DFT results

Ag4SnSiS6 in Cm, +1.5% shear strain between [100] and [010]; r2SCAN; ΔE vs. the undeformed cell 0.222 meV per atom; τ_shear 0.211 GPa
La2Ni4ZnGa3 in P-4m2, -1.2% uniaxial strain along [110]; MACE-MPA-0 (machine-learned potential); ΔE vs. the undeformed cell 0.193 meV per atom; tension-positive uniaxial stress -0.295 GPa
C5H8F4N2O in #15, (001) biaxial strain, ε∥ = +1.5%, ε⊥ = 0; r2SCAN+rVV10; ΔE vs. the undeformed cell 0.424 meV per atom; ⟨σ∥⟩ (tension positive) 0.454 GPa
silicon(IV) oxide in #182, uniaxial strain ∥ [11-20]: -2.4%, transverse dimensions constant; non-SCC DFTB (tight binding) (remark: doubtful: the cells may differ in a second way, such as a distortion that only some of them made, so their differences needn't come from the stated change); ΔE vs. the undeformed cell 1.784 meV per atom; tension-positive uniaxial stress -1.668 GPa
Sc3GaAl2N6 in #8, -1.6% [001] uniaxial strain; PET-MAD-S 1.6+D3(BJ) (machine-learned potential); ΔE vs. the undeformed cell 2.566 meV per atom; tension-positive uniaxial stress -4.224 GPa
In2GaTeSe2 in #8, -1% [100] uniaxial strain; r2SCAN+D3(BJ); ΔE vs. the undeformed cell 0.612 meV per atom; tension-positive uniaxial stress -0.624 GPa
cerium fluorosulfide in #129, (001) biaxial strain, ε = +0.75%; PET-OMat-S (machine-learned potential); ΔE vs. the undeformed cell 0.839 meV per atom; ⟨σ∥⟩ (tension positive) 0.932 GPa
Ge4Si7C in #156, (0001) biaxial strain, ε = +1.5%; HISS; ΔE vs. the undeformed cell 6.104 meV per atom; ⟨σ∥⟩ (tension positive) 3.336 GPa
LaPdIn2Si in #107, strained +3.6% in shear between [001] and [100]; PET-OMat-S (machine-learned potential); ΔE vs. the undeformed cell 3.697 meV per atom; τ_shear 1.454 GPa
AlAgF6 in #148, -1% [0001] uniaxial strain; PET-OMAD-S (machine-learned potential); ΔE vs. the undeformed cell 0.199 meV per atom; tension-positive uniaxial stress -0.525 GPa
15R-carborundum, +1.6% [1-100] uniaxial strain; MEAM (force field); ΔE vs. the undeformed cell 2.960 meV per atom; tension-positive uniaxial stress 5.752 GPa
Cd2HgZnS4 in #6, (001) biaxial strain, ε = +3%; SevenNet-l3i5+D3(BJ) (machine-learned potential); ΔE vs. the undeformed cell 9.963 meV per atom; ⟨σ∥⟩ (tension positive) 2.242 GPa